Calculations on Sn₂In₃Au₄Sb (No. 156) with r²SCAN yield an E_f of -0.17 eV per atom.
Calculations on SnMn₃ (No. 223) with r²SCAN yield an E_f of -0.01 eV per atom.